First-principles data

DFT-r2SCAN predicts that a sheet of CaSnSe2Te (on the lattice of PbSnSe2Te) (remark: doubtful) has an electron work function of 5.39 eV. DFT-r2SCAN gives a free-standing 2D crystal of NbSSe (+0.5% in-plane biaxial strain) (remark: doubtful) an electron work function of 5.78 eV. DFT-PBEsol gives a sheet of HfTiSe4 (remark: doubtful) an electron work function of 5.28 eV. DFT-PBE gives a sheet of Ge an electron work function of 4.72 eV. PBE+U predicts that a free-standing 2D crystal of VO2 (lattice fixed to that of WO2) has an electron work function of 8.31 eV. DFT-HSE06 predicts that a free-standing 2D crystal of SnTaVS6 (remark: doubtful: this k-mesh is coarse for a metal) has an electron work function of 5.61 eV. rev-vdW-DF2 predicts that a free-standing 2D crystal of W2Mo2STe7 (remark: doubtful) has an electron work function of 4.65 eV. DFT-PBEsol predicts that a free-standing 2D crystal of TiMoTe4 has an electron work function of 4.83 eV. DFT-r2SCAN gives a free-standing 2D crystal of SnTiSe4 an electron work function of 5.84 eV. DFT (LDA) gives a sheet of TiOCl (+2.4% biaxial strain in its plane) an electron work function of 5.42 eV. DFT-PBEsol predicts that a sheet of PdTaNbTe6 has an electron work function of 4.72 eV. DFT-PBE gives a free-standing 2D crystal of WTe2 (lattice fixed to that of SnTe2) (remark: doubtful) an electron work function of 4.85 eV.